Simulation summary

W-Pd-Ag compound WPd₂Ag [P4/mmm, No. 123], (001) in-plane biaxial strain of +1.5%, no out-of-plane cell relaxation | EAM (force field) | energy difference ΔE with respect to the unstrained lattice 6.169 meV atom⁻¹ | mean in-plane stress σ∥ (positive = tensile) 3.875 GPa
β-cobalt monoaluminide, +2.4% [110]/[001] shear strain | MEAM (force field) | energy difference ΔE with respect to the unstrained lattice 2.930 meV atom⁻¹ | stress in shear 3.353 GPa
orthorhombic gadolinium scandium oxide, -3% [001] uniaxial strain, lateral dimensions fixed | MACE-MPA-0 (machine-learned potential) | energy difference ΔE with respect to the unstrained lattice 10.09 meV atom⁻¹ | uniaxial normal stress (compression negative) -8.518 GPa
K₃RbGe₂As₄ [Cm, No. 8], uniaxial strain ε = +1% along [100] | MACE-MPA-0+D3(BJ) (machine-learned potential) | energy difference ΔE with respect to the unstrained lattice 0.308 meV atom⁻¹ | uniaxial normal stress (compression negative) 0.322 GPa
silver zinc phosphate [I4̄, No. 82], biaxial ε∥ = +1.6%, (001) plane | PBEsol+U | energy difference ΔE with respect to the unstrained lattice 1.169 meV atom⁻¹ | mean in-plane stress σ∥ (positive = tensile) 0.847 GPa
rock-salt titanium monocarbide [Fm3̄m, No. 225], uniaxial strain ε = +1.5% along [001] | GFN1-xTB (tight binding) | energy difference ΔE with respect to the unstrained lattice 2.402 meV atom⁻¹ | uniaxial normal stress (compression negative) 5.052 GPa
half-Heusler ScAuSn [F-43m], -1% uniaxial strain along [001] | DFT-PBEsol | energy difference ΔE with respect to the unstrained lattice 0.740 meV atom⁻¹ | uniaxial normal stress (compression negative) -1.014 GPa
CsSiS₃ [P1̄, No. 2], uniaxial strain ε = +1.5% along [100] | optB88-vdW | energy difference ΔE with respect to the unstrained lattice 1.402 meV atom⁻¹ | uniaxial normal stress (compression negative) 1.079 GPa
GaGeP [P3m1, No. 156], +3% [0001]/[112̄0] shear strain | r2SCAN+D3(BJ) | energy difference ΔE with respect to the unstrained lattice 3.004 meV atom⁻¹ | stress in shear 1.538 GPa
magnesium cadmium zinc sulfide MgCdZn₂S₄ [P4̄2m, No. 111], biaxial ε∥ = +1%, (001) plane | mBEEF | energy difference ΔE with respect to the unstrained lattice 2.508 meV atom⁻¹ | mean in-plane stress σ∥ (positive = tensile) 1.380 GPa
D022 VPt₃, biaxial ε∥ = +1%, (100) plane | MEAM (force field) | energy difference ΔE with respect to the unstrained lattice 2.934 meV atom⁻¹ | mean in-plane stress σ∥ (positive = tensile) 3.183 GPa
CdSiN₂ [I4̄2d, No. 122], biaxial ε∥ = +2.4%, (001) plane | DFT (LDA) | energy difference ΔE with respect to the unstrained lattice 8.790 meV atom⁻¹ | mean in-plane stress σ∥ (positive = tensile) 5.007 GPa